DFT results

RPBE//rev-vdW-DF2 predicts that the reaction Al(acac)Cl* → Al(acac)* + Cl* on Al/Cu-terminated η2-CuAl(001) (axes b < c < a) (acac: acetylacetonate) has an activation barrier from the adsorbed reactant of 0.86 eV.

optB88-vdW//rev-vdW-DF2 predicts that the reaction AlH(CH3)2* → AlH(CH3)* + CH3* on Al-terminated RuAl(100) precovered with 2.5 acac per nm² (1.61 nm² cell, acac: acetylacetonate) (remark: the same calculation in rev-vdW-DF2 missed its lab check on clean surfaces' barriers; the layer rearranges into a higher form than its reference, and a lower one may exist) has an activation barrier from the adsorbed reactant of 1.11 eV, a reverse activation barrier from the separately adsorbed products of 2.01 eV and an energy of the transition state relative to the gas-phase reactant of -0.49 eV.

optB88-vdW//rev-vdW-DF2 predicts that the reaction Al(hfac)Cl* → AlCl* + hfac* on Al/Cu-terminated θ-CuAl2(101) (hfac: hexafluoroacetylacetonate) (remark: the same calculation in rev-vdW-DF2 missed its lab check; the saddle has no imaginary mode on a rigid slab) has an activation barrier from the adsorbed reactant of 1.51 eV.

optB88-vdW//rev-vdW-DF2 predicts that the decomposition of surface-bound CH$_{3}$Cl to surface-bound CH$_{3}$ and chlorine adatom on Rh(100) (remark: the same calculation in rev-vdW-DF2 missed its lab check) has an activation barrier from the adsorbed reactant of 0.68 eV and an energy of the transition state relative to the gas-phase reactant of 0.00 eV.

RPBE//rev-vdW-DF2 predicts that *(CH$_{3}$)$_{3}$CNH$_{2}$ → *CH$_{3}$C(CH$_{2}$)(CH$_{3}$)NH$_{2}$ + *H on NH*-precovered Ir(111), 7.8 NH* nm⁻² (periodic surface cell of 1.03 square nanometres) (remark: the layer has a lower arrangement that the search missed; the barrier may be too high, as the path starts above the reactants' lowest state; the layer rearranges into a higher form than its reference, and a lower one may exist) has an activation barrier from the adsorbed reactant of 2.32 eV and an energy of the transition state relative to the gas-phase reactant of 2.38 eV.

optB88-vdW//rev-vdW-DF2 predicts that the reaction Hf(CH3O)(MeCp)* → Hf(CH3O)* + (MeCp)* on Si-terminated HfSi(210) (axes b < c < a) (remark: the same calculation in rev-vdW-DF2 missed its lab check; DFT didn't follow the whole path) has an activation barrier from the adsorbed reactant of 2.02 eV.

rev-vdW-DF2 gives the reaction SiCl2N(CH3)2* → SiClN(CH3)2* + Cl* on Ni/Si-terminated NiSi(010) (axes b < a < c) (remark: this method missed its lab check; the barrier may be too low, as DFT didn't follow the whole path) an activation barrier from the adsorbed reactant of 0.21 eV.

RPBE//rev-vdW-DF2 predicts that the reaction Ru(cyclo[CH2CHCHCHCHCH])(cymene)* → Ru(cymene)* + cyclo[CH2CHCHCHCHCH]* on Ru(10-11) (cymene: p-cymene) (remark: an adsorbate's ring lies on the surface, and has nearly left its metal; only an estimate, as no saddle converged) has an activation barrier from the adsorbed reactant of 0.00 eV.

RPBE//rev-vdW-DF2 predicts that cleavage of SiHCl$_{3}$* into SiHCl$_{2}$* + Cl* on a CoSi$_{2}$(111) slab terminated by Si and pre-covered by 3.6 CO per nm² (periodic surface cell of 1.12 square nanometres) (remark: the reactant is unbound in this method, so this means little) has an activation barrier from the adsorbed reactant of 1.48 eV.

RPBE//rev-vdW-DF2 predicts that the reaction AlCl3* → AlCl2* + Cl* on Al-terminated Ni2Al3(10-11) has an activation barrier from the adsorbed reactant of 0.45 eV and an energy of the transition state relative to the gas-phase reactant of -1.36 eV.

rev-vdW-DF2 predicts that cleavage of SiH$_{2}$Cl$_{2}$* into SiH$_{2}$Cl* + Cl* on a NbSi$_{2}$(10-12) slab terminated by Si and pre-covered by 7.8 CH$_{3}$ per nm² (periodic surface cell of 1.53 square nanometres) (remark: this method missed its lab check on clean surfaces' barriers; the surface itself rearranges; it may split as it lands; the layer rearranges into a higher form than its reference, and a lower one may exist; may include a further rebuilding of the surface) has an activation barrier from the adsorbed reactant of 0.91 eV.

r2SCAN+rVV10//rev-vdW-DF2 predicts that the reaction MoO2I2* → MoOI2* + O* on Mo(321) precovered with 5.4 I per nm² (1.11 nm² cell) (remark: the same calculation in rev-vdW-DF2 missed its lab check on clean surfaces' barriers; the layer rearranges into a higher form than its reference, and a lower one may exist; the barrier may be far too high, as the path may not begin at the reactant's lowest pose) has an activation barrier from the adsorbed reactant of 0.83 eV.

optB88-vdW//rev-vdW-DF2 gives the reaction Zr(N(CH3)2)3(Cp)* → Zr(N(CH3)2)3* + (Cp)* on Al-terminated D023-ZrAl3(110) (remark: the same calculation in rev-vdW-DF2 missed its lab check; only an estimate, as no saddle converged) an activation barrier from the adsorbed reactant of 1.25 eV and an energy of the transition state relative to the gas-phase reactant of -0.49 eV.

r2SCAN+rVV10//rev-vdW-DF2 predicts that N transfer from adsorbed HfNCl$_{3}$ to the Hf/N-terminated HfN(100) surface to give HfCl$_{3}$* and N* (remark: the same calculation in rev-vdW-DF2 missed its lab check; the saddle has no imaginary mode on a rigid slab; the barrier may be too low, as DFT didn't follow the whole path) has an activation barrier from the adsorbed reactant of 4.01 eV.

optB88-vdW//rev-vdW-DF2 gives the reaction SiH4* → SiH3* + H* on Si-terminated tetragonal MoSi2(112) precovered with 3.6 (Cp) per nm² (periodic surface cell of 1.65 square nanometres) (remark: the same calculation in rev-vdW-DF2 missed its lab check on clean surfaces' barriers; the barrier may be too high, as the path starts above the reactants' lowest state; the layer rearranges into a higher form than its reference, and a lower one may exist; the search may have missed a lower arrangement of the layer) an activation barrier from the adsorbed reactant of 1.12 eV and an energy of the transition state relative to the gas-phase reactant of 0.82 eV.

RPBE//rev-vdW-DF2 gives surface step Ta(N(CH$_{3}$)$_{2}$)5(NH$_{3}$)* → Ta(N(CH$_{3}$)$_{2}$)5* + NH$_{3}$*, ε-TaN(10-11), N termination an activation barrier from the adsorbed reactant of 1.40 eV.

optB88-vdW//rev-vdW-DF2 gives hydrogen transfer from CHC* to the Sc/Si-terminated ScSi(010) surface (c < a < b axis convention) to give C2* and H* (remark: the same calculation in rev-vdW-DF2 missed its lab check) an activation barrier from the adsorbed reactant of 0.89 eV.

rev-vdW-DF2 gives bond scission in SiH$_{3}$CH$_{3}$* yielding SiH$_{2}$CH$_{3}$* + H* on Si-terminated Mo$_{3}$Si(110) after adsorption of an additional 8.9 Si atoms nm⁻² (periodic surface cell of 1.35 square nanometres) (remark: this method missed its lab check on clean surfaces' barriers; the barrier may be too low, as DFT didn't follow the whole path) an activation barrier from the adsorbed reactant of 0.34 eV, a reverse activation barrier from the separately adsorbed products of 1.22 eV and an energy of the transition state relative to the gas-phase reactant of -0.04 eV.

RPBE//rev-vdW-DF2 gives the elementary step Si$_{3}$H$_{8}$* → SiH$_{3}$SiH$_{2}$SiH$_{2}$* + H* on tetragonal WSi$_{2}$(112) (Si termination) with CH$_{3}$ pre-adsorbed at 4.8 per nm² (periodic surface cell of 1.24 square nanometres) (remark: the reactant is unbound in this method, so this means little) an activation barrier from the adsorbed reactant of 1.35 eV.

optB88-vdW//rev-vdW-DF2 gives cyclo[CH$_{2}$CH$_{2}$CHCHCH$_{2}$CHCHCH]* + * → cyclo[CCHCH$_{2}$CH$_{2}$CHCHCH$_{2}$CH]* + H* over Pt(111) (remark: the same calculation in rev-vdW-DF2 missed its lab check) an activation barrier from the adsorbed reactant of 0.77 eV.